First-principles data

CdIn2S2Se2 in C2, Pb_In (site 1 of 2), 1 out of 10 by LDA => net spin moment of the cell 0.926 μB, largest spin moment on one atom 0.189 μB
Al9CoMoRu in R3, Ni_Co, 1 out of 4 by r²SCAN+rVV10 (remark: doubtful) => net spin moment of the cell 4.018 μB
HfMgO6Y2 in P21/c, V_Y (q = 0), periodic cell with 40 atoms by r²SCAN => net spin moment of the cell 3 μB, largest spin moment on one atom 0.722 μB
CdK2P2Rb2 in R-3m, Sr_Rb, 1 out of 8 by r²SCAN+D3(BJ) (remark: doubtful: the moment doesn't fit the electron count, so bands are partly filled on this k-mesh) => net spin moment of the cell 0.750 μB, largest spin moment on one atom 0.055 μB
rutile GeO2, B_Ge, x_B = 25% by r²SCAN+D3(BJ) => net spin moment of the cell 1 μB, largest spin moment on one atom 0.327 μB
HfCrRuAl in F-43m, neutral Ru vacancy, 32-atom cell by TM => net spin moment of the cell 26 μB, largest spin moment on one atom 3.106 μB
NaCl-type OSr, Hf_Sr, 1 out of 16 by r²SCAN (remark: doubtful) => net spin moment of the cell 0.430 μB, largest spin moment on one atom 0.020 μB
Br4HgLi2 in P-42m, Sb_Hg, 1 out of 4 by r²SCAN => net spin moment of the cell 1 μB, largest spin moment on one atom 0.447 μB
half-Heusler AsIrZr in F-43m, Fe_Ir, 1 out of 8 by PBEsol+U => net spin moment of the cell 1.073 μB, largest spin moment on one atom 2.050 μB
double perovskite AlO6Sr2Ta, Sn_Ta, 1 out of 4 by r²SCAN (remark: doubtful) => net spin moment of the cell 0.330 μB, largest spin moment on one atom 0.030 μB
6H-SZn, V_Zn (q = 0) (site 1 of 3), periodic cell with 36 atoms by r²SCAN (remark: doubtful: the moment doesn't fit the electron count, so bands are partly filled on this k-mesh) => net spin moment of the cell 1.016 μB, largest spin moment on one atom 0.142 μB
Cd6Mg2S3Se5 in Cm, Sb_Mg (site 1 of 2), 1 out of 4 by r²SCAN (remark: doubtful: the moment doesn't fit the electron count, so bands are partly filled on this k-mesh) => net spin moment of the cell 0.890 μB, largest spin moment on one atom 0.322 μB
ClH3K4 in Cmmm, V_H (q = 0) (site 1 of 2), periodic cell with 48 atoms by PBEsol => net spin moment of the cell 1 μB, largest spin moment on one atom 0.025 μB
CuLaSe2 in P21/c, P_Se (3-fold site), 1 out of 16 by vdW-DF-cx (remark: doubtful) => net spin moment of the cell 0.000 μB, largest spin moment on one atom 0.000 μB
As3In5S3 in Pm, V_In (q = 0) (next to 3 As and 1 S), periodic cell with 33 atoms by TASK (remark: doubtful: the moment doesn't fit the electron count, so bands are partly filled on this k-mesh) => net spin moment of the cell 0.667 μB, largest spin moment on one atom 0.126 μB
ZnIrF6 in R-3, Nb substituting for Ir, 1 in 4 by r²SCAN+rVV10 => net spin moment of the cell 2 μB, largest spin moment on one atom 0.399 μB
Cd3HgS2Te2 in R3m, Bi substituting for Te (next to 1 Cd and 3 Hg), 1 in 8 by HSE06 (remark: doubtful) => net spin moment of the cell 0.000 μB, largest spin moment on one atom 0.000 μB
Al5AsP3Sb in R3m, Ge_P (site 2 of 3), 1 out of 12 by PBEsol (remark: doubtful: the moment doesn't fit the electron count, so bands are partly filled on this k-mesh) => net spin moment of the cell 0.555 μB, largest spin moment on one atom 0.044 μB
chalcopyrite AlCuS2 in I-42d, Sn_Cu, 1 out of 10 by PBEsol (remark: doubtful: the moment doesn't fit the electron count, so bands are partly filled on this k-mesh) => net spin moment of the cell 0.607 μB, largest spin moment on one atom 0.077 μB
α-O2Pb in Pbcn, Ga_Pb, 1 out of 8 by mTASK => net spin moment of the cell 1 μB, largest spin moment on one atom 0.496 μB
IrMgNi2O6 in R3, Ar_i (q = 0), periodic cell with 40 atoms by r²SCAN+rVV10 (remark: doubtful) => net spin moment of the cell 6 μB, largest spin moment on one atom 1.329 μB
CoCu2S4Sn in I-42m, Mn_Cu, 1 out of 8 by PBEsol (remark: doubtful: the moment doesn't fit the electron count, so bands are partly filled on this k-mesh) => net spin moment of the cell 4.533 μB, largest spin moment on one atom 3.844 μB
Co7Mn in Fm-3m, C_i (q = 0), periodic cell with 32 atoms by PBEsol (remark: doubtful) => net spin moment of the cell 44.51 μB
AgAl2Ni in P4/mmm, Fe_Ni, 1 out of 8 by PBEsol (remark: doubtful) => net spin moment of the cell 0.332 μB